DFT results

crystal & symmetry & system & method & result \\
\hline
Nb3Ru & C2/m, No. 12 & - & HSE06 & computed bandgap energy 0.00 eV \\
ordered Hf0.25Zr0.75WN & I4mm, No. 107 & - & MACE-MPA-0 (machine-learned potential) & formation enthalpy -1.07 eV atom⁻¹ \\
SnSi2 & I-4m2, No. 119 & +2% biaxial strain in the (001) plane & PBEsol & V/N 24.9 A^3/atom \\
tetragonal YC2 & - & - & PBEsol & lowest Γ-point phonon frequency excluding acoustic modes (imaginary reported as negative) 339.7 cm^-1 \\